Computed values

HfSn₃Zr₄S₁₆ (C2/m) was studied in rev-vdW-DF2, where its energy of mixing from HfZrS4 and SnZrS4 in the P2/m structure equals 8.570 meV/atom.

HfSnZr₂S₈ (P2/m) was studied in rev-vdW-DF2, where its energy of mixing from HfZrS4 and SnZrS4 in the P2/m structure equals 16.72 meV/atom.